According to r²SCAN, a Cl$_{\mathrm{O}}$ center (4-fold site) in orthorhombic lanthanum titanium trioxide (Pnma, no. 62) (1 in 24) has a DOS near E$_{F}$ (about ±0.4 eV) of 0.509 states/eV per atom.
At the SOGGA level, a neutral Ta$_{\mathrm{Co}}$ center in CoTa$_{2}$Ti$_{2}$ (I4/mmm, no. 139) (25-atom cell) shows a DOS near E$_{F}$ (about ±0.4 eV) of 1.107 states/eV per atom, a total magnetic moment per cell of 0.001 Bohr magnetons and a largest local magnetic moment (spin contribution) of 0.000 Bohr magnetons.
At the r2SCAN+D3(BJ) level, a Sn$_{\mathrm{Ge}}$ center (4-fold site) in Au$_{4}$MgSr$_{2}$Ge$_{3}$ (C222, no. 21) (1 in 9) shows a DOS near E$_{F}$ (about ±0.4 eV) of 0.385 states/eV per atom.
According to r²SCAN, Al substituting for Ni in MnNiSn (F-43m) (1 in 8) (remark: doubtful) has a DOS near E$_{F}$ (about ±0.4 eV) of 0.445 states/eV per atom.
At the r²SCAN level, In$_{5}$NAs$_{3}$Sb (R3m, no. 160) shows a DOS near E$_{F}$ (about ±0.4 eV) of 0.079 states/eV per atom.
According to PBEsol, TaCo2P2 (P-3m1) has a DOS near E$_{F}$ (about ±0.4 eV) of 0.565 states/eV per atom.
At the PBEsol level, a Fe$_{\mathrm{Ir}}$ center in IrMg$_{4}$Ca (Pmma, no. 51) (1 in 4) shows a DOS near E$_{F}$ (about ±0.4 eV) of 0.598 states/eV per atom, a spin polarisation in the vicinity of the Fermi level of -13.28 %, a total magnetic moment per cell of 1.725 Bohr magnetons and a largest local magnetic moment (spin contribution) of 2.157 Bohr magnetons.
At the HSE06 level, Al$_{5}$ZnSc$_{6}$ (Cmmm, no. 65) shows a DOS near E$_{F}$ (about ±0.4 eV) of 0.345 states/eV per atom.